Q: What does r2SCAN give for tetragonal Rh2GaBi [P4/nmm]?
A: The volume per atom is 19.9 Å3/atom.

Task: estimate the r2SCAN+rVV10 result for tetragonal zinc metagermanate [P4/mbm].
Answer: volume per atom 15.2 Å3/atom